DFT-r2SCAN gives the 99Ru Mössbauer spectrum of Yb5Ru19P12 (P-62m) an average isomer shift relative to Ru metal of -0.39 mm/s.

DFT-r2SCAN gives the 99Ru nuclear gamma resonance (NGR) spectrum of Sc₆Ru₅Au intermetallic (Immm) an average isomer shift relative to Ru metal of -0.14 mm/s.

DFT-r2SCAN predicts that the 99Ru nuclear gamma resonance (NGR) spectrum of NiRu₃P₂ (nickel ruthenium phosphide) (Pmc2₁) has an average isomer shift relative to Ru metal of -0.46 mm/s.

DFT-r2SCAN predicts that the 99Ru nuclear gamma resonance (NGR) spectrum of TaNbRu intermetallic (P3m1) has an average isomer shift relative to Ru metal of 0.03 mm/s.

DFT-r2SCAN predicts that the 99Ru nuclear gamma resonance (NGR) spectrum of CaLa₃Ru intermetallic (Cm) has an average isomer shift relative to Ru metal of 0.27 mm/s.

DFT-r2SCAN predicts that the 99Ru nuclear gamma resonance (NGR) spectrum of V₆FeRu₅ intermetallic (Immm) has an average isomer shift relative to Ru metal of 0.12 mm/s.

DFT-r2SCAN predicts that the 99Ru nuclear gamma resonance (NGR) spectrum of Zr₅CoRu₄ intermetallic (P4/mmm) has an average isomer shift relative to Ru metal of -0.02 mm/s.

DFT-r2SCAN gives the 99Ru Mössbauer spectrum of Ti5NbRu4 (P4/mmm) an average isomer shift relative to Ru metal of 0.04 mm/s.

DFT-r2SCAN gives the 99Ru nuclear gamma resonance (NGR) spectrum of CrRu₃P₂ (chromium ruthenium phosphide) (Pmc2₁) an average isomer shift relative to Ru metal of -0.44 mm/s.

r²SCAN+rVV10 gives the 99Ru nuclear gamma resonance (NGR) spectrum of TaRuS₄ (tantalum ruthenium sulfide) (Pmn2₁) an average isomer shift relative to Ru metal of -0.34 mm/s.

DFT-r2SCAN predicts that the 99Ru Mössbauer spectrum of Sc2WRu5Si2 (P4/mbm) has an average isomer shift relative to Ru metal of -0.23 mm/s.

DFT-r2SCAN predicts that the 99Ru nuclear gamma resonance (NGR) spectrum of SmRu₂ intermetallic (P6₃/mmc) has an average isomer shift relative to Ru metal of 0.12 mm/s.

DFT-r2SCAN predicts that the 99Ru nuclear gamma resonance (NGR) spectrum of Ta₃Ru₄Sn intermetallic (Pmmm) has an average isomer shift relative to Ru metal of -0.20 mm/s.

DFT-r2SCAN gives the 99Ru nuclear gamma resonance (NGR) spectrum of VRu₃Si (vanadium ruthenium silicide) (Cmcm) an average isomer shift relative to Ru metal of -0.25 mm/s.

DFT-r2SCAN gives the 99Ru Mössbauer spectrum of ScHf2Ru4Al (R-3m) an average isomer shift relative to Ru metal of -0.21 mm/s.

DFT-r2SCAN gives the 99Ru nuclear gamma resonance (NGR) spectrum of URuSn intermetallic (P-62m) an average isomer shift relative to Ru metal of -0.13 mm/s.

DFT-r2SCAN predicts that the 99Ru Mössbauer spectrum of Ti4Ru3Pd (Pmmm) has an average isomer shift relative to Ru metal of 0.03 mm/s.

DFT-r2SCAN gives the 99Ru nuclear gamma resonance (NGR) spectrum of Hf₅Ru₄Al intermetallic (P4/mmm) an average isomer shift relative to Ru metal of -0.10 mm/s.

DFT-r2SCAN predicts that the 99Ru Mössbauer spectrum of Ru2RhPt (P4mm) has an average isomer shift relative to Ru metal of -0.03 mm/s.

DFT-r2SCAN predicts that the 99Ru nuclear gamma resonance (NGR) spectrum of Zr₄NiRu₃ intermetallic (Pmmm) has an average isomer shift relative to Ru metal of 0.01 mm/s.

DFT-r2SCAN gives the 99Ru nuclear gamma resonance (NGR) spectrum of NiRu₂Ir₃ intermetallic (P2₁/m) an average isomer shift relative to Ru metal of -0.09 mm/s.

DFT-r2SCAN predicts that the 99Ru nuclear gamma resonance (NGR) spectrum of Hf₅Ru₆Al intermetallic (Immm) has an average isomer shift relative to Ru metal of -0.17 mm/s.

DFT-r2SCAN predicts that the 99Ru nuclear gamma resonance (NGR) spectrum of Sc₂WRu₃ intermetallic (P-3m1) has an average isomer shift relative to Ru metal of -0.05 mm/s.

DFT-r2SCAN predicts that the 99Ru nuclear gamma resonance (NGR) spectrum of Zr₄CoRu₃ intermetallic (P4/mmm) has an average isomer shift relative to Ru metal of -0.02 mm/s.

DFT-r2SCAN gives the 99Ru nuclear gamma resonance (NGR) spectrum of ZrNb₅Ru₆ intermetallic (P2/m) an average isomer shift relative to Ru metal of 0.01 mm/s.

DFT-r2SCAN gives the 99Ru Mössbauer spectrum of TlRu2(P2O7)2 (P-1) an average isomer shift relative to Ru metal of -0.52 mm/s.

DFT-r2SCAN gives the 99Ru nuclear gamma resonance (NGR) spectrum of V₂FeRu₃ intermetallic (P4/mmm) an average isomer shift relative to Ru metal of -0.01 mm/s.

DFT-r2SCAN predicts that the 99Ru nuclear gamma resonance (NGR) spectrum of TaV₅Ru₆ intermetallic (Cmmm) has an average isomer shift relative to Ru metal of 0.04 mm/s.

DFT-r2SCAN gives the 99Ru nuclear gamma resonance (NGR) spectrum of NbRu₃ intermetallic (I4/mmm) an average isomer shift relative to Ru metal of 0.03 mm/s.

DFT-r2SCAN gives the 99Ru Mössbauer spectrum of CaLa4Ru2 (P21/m) an average isomer shift relative to Ru metal of -0.03 mm/s.

DFT-r2SCAN gives the 99Ru nuclear gamma resonance (NGR) spectrum of Y₂Ru₅Zn₅ intermetallic (Pmmm) an average isomer shift relative to Ru metal of -0.10 mm/s.

DFT-r2SCAN predicts that the 99Ru nuclear gamma resonance (NGR) spectrum of Ru₃ZnAl₄ intermetallic (P4/mmm) has an average isomer shift relative to Ru metal of -0.39 mm/s.